Crystal & System & Method & Remark & E$_{TS}$ relative to the separated reactants [eV] \\
\hline
OH-terminated a-MoO$_{3}$ (4.1 OH/nm²) as a model for molybdenum native oxide & reaction Ru(chd)(CO)3 → Ru(chd)(CO)2* + CO (Ru(chd)(CO)3 = tricarbonyl(1,3-cyclohexadiene)ruthenium), 1.46 nm² cell & HSE06-D3(BJ)//r2SCAN+rVV10 & r2SCAN+rVV10 missed its lab check on barriers; from a constrained structure, not a true saddle; one patch of a glass that a learned potential made & 0.21 \\